Simulation summary

According to r2SCAN+rVV10, tetrakis(dimethylamido)hafnium adsorbed on a full inhibitor layer of ethanol (bound by EtOH + OH* → C2H5O* + H2O; 5.9 per nm²), less one molecule per cell, on amorphous HfO2 with 6.7 OH per nm² (1.19 nm² cell) (remark: not checked against measurements; one patch of a glass that a learned potential made) has a molecular adsorption energy (negative if bound) of -0.84 eV.

At the rev-vdW-DF2//r2SCAN+rVV10 level, HfCl4 adsorbed on amorphous SiO2 with 4.1 F per nm² (1.45 nm² cell) (remark: not checked against measurements; one patch of a glass that a learned potential made; the slab has a lower form) shows a molecular adsorption energy (negative if bound) of -0.45 eV.

According to rev-vdW-DF2//r2SCAN+rVV10, MoF6 adsorbed on a full inhibitor layer of butanal (bound by butanal → C4H7O* + ½ H2; 5.6 per nm²) on clean (100) surface of TiN (simulation cell cross-section 1.78 nm²) (remark: not checked against measurements; it binds more strongly between the inhibitors; the adsorbed precursor is ionized, so this holds only at about one per cell) has a molecular adsorption energy (negative if bound) of -1.09 eV.

At the HSE06-D3(BJ)//r2SCAN+rVV10 level, MoCl5 adsorbed on a full inhibitor layer of bis(dimethylamino)dimethylsilane (bound by SiMe2(NMe2)2 + H* → SiC4H12N* + C2H7N; 1.8 per nm²) on a-Al$_{2}$O$_{3}$ (7.2 OH/nm²) (simulation cell cross-section 1.11 nm²) (remark: not checked against measurements; it binds more strongly between the inhibitors; one patch of a glass that a learned potential made; the slab has a lower form) shows a molecular adsorption energy (negative if bound) of -0.66 eV.

At the rev-vdW-DF2//r2SCAN+rVV10 level, tricarbonyl(cycloheptatriene)molybdenum adsorbed on bare Cu(111) (0.88 nm² cell) (remark: this method missed its lab check on desorption; the adsorbed molecule has a nearly broken bond) shows a molecular adsorption energy (negative if bound) of -0.82 eV.

According to rev-vdW-DF2//r2SCAN+rVV10, tricarbonyl(trimethylenemethane)ruthenium adsorbed on a full inhibitor layer of 3-hexyne (bound by hexyne → C6H9* + ½ H2; 3.4 per nm²) on bare W(110) slab (simulation cell cross-section 1.48 nm²) (remark: not checked against measurements) has a molecular adsorption energy (negative if bound) of -0.41 eV.

According to rev-vdW-DF2//r2SCAN+rVV10, MoO2Cl2 adsorbed on a full inhibitor layer of acetylacetone (enol) (bound by Hacac → C5H7O2* + ½ H2; 3.3 per nm²) on bare Mo(110) slab (simulation cell cross-section 1.54 nm²) (remark: not checked against measurements; the adsorbed precursor is ionized, so this holds only at about one per cell) has a molecular adsorption energy (negative if bound) of -0.66 eV.

According to optB88-vdW//r2SCAN+rVV10, tetrakis(dimethylamido)titanium adsorbed on a full inhibitor layer of acetic acid (bound by AcOH → C2H3O2* + ½ H2; 7.6 per nm²) on bare Ru(0001) slab (simulation cell cross-section 1.57 nm²) (remark: not checked against measurements) has a molecular adsorption energy (negative if bound) of -0.75 eV.

At the HSE06-D3(BJ)//r2SCAN+rVV10 level, butylphosphonic acid adsorbed on Cu2O(100) with 5.6 bridging OH per nm² (a model of copper's native oxide) (1.43 nm² cell) (remark: not checked against measurements) shows a molecular adsorption energy (negative if bound) of -1.69 eV.

According to HSE06-D3(BJ)//r2SCAN+rVV10, (cyclopentadienyl)tris(dimethylamido)hafnium adsorbed on a full inhibitor layer of butylamine (bound by BuNH2 → C4H11N*; 1.7 per nm²) on amorphous Si$_{3}$N$_{4}$, surface groups: 4.3 NH$_{2}$/nm² + 4.3 NH/nm² (simulation cell cross-section 1.16 nm²) (remark: not checked against measurements; one patch of a glass that a learned potential made; the slab has a lower form) has a molecular adsorption energy (negative if bound) of -1.10 eV.

At the optB88-vdW//r2SCAN+rVV10 level, SnCl4 adsorbed on Si(100)-(2×1), with one Cl on each dimer atom (1.18 nm² cell) (remark: not checked against measurements) shows a molecular adsorption energy (negative if bound) of -0.44 eV.

At the HSE06-D3(BJ)//r2SCAN+rVV10 level, HfCl4 adsorbed on a full inhibitor layer of aniline (bound by aniline + OH* → C6H6N* + H2O; 2.7 per nm²), less one molecule per cell, on native oxide of molybdenum, modeled as amorphous MoO$_{3}$ with 4.1 OH per nm² (simulation cell cross-section 1.46 nm²) (remark: not checked against measurements; one patch of a glass that a learned potential made) shows a molecular adsorption energy (negative if bound) of -1.18 eV.